SrPd$_2$S$_4$ (strontium palladium sulfide) (#11) by DFT-r2SCAN => effective longitudinal optical phonon frequency 14 meV
CuCo$_4$GaS$_8$ (copper cobalt gallium sulfide) (#216) by DFT-r2SCAN (remark: without LO-TO splitting) => highest optical phonon frequency at Γ 417 cm^-1
ordered Sr$_{0.5}$Ca$_{0.5}$O (#166), valence-band holes by HSE06+SOC => thermoelectric power (TEP) at 600 K with doping of 1e+18 per cubic centimetre 779 μV/K, thermoelectric power (TEP) at 600 K with doping of 1e+19 per cubic centimetre 581 μV/K, thermoelectric power (TEP) at 600 K with doping of 1e+20 per cubic centimetre 385 μV/K, thermoelectric power (TEP) at 600 K with doping of 1e+21 per cubic centimetre 208 μV/K
CoOSeSr (#186) by DFT-r2SCAN => rms thermal displacement of Sr atoms parallel to c at 298 K 0.108 Å, rms displacement of Sr perpendicular to c at 298 K 0.090 Å, rms thermal displacement of Co atoms parallel to c at 298 K 0.095 Å, rms displacement of Co perpendicular to c at 298 K 0.097 Å, rms thermal displacement of O atoms parallel to c at 298 K 0.097 Å, rms displacement of O perpendicular to c at 298 K 0.101 Å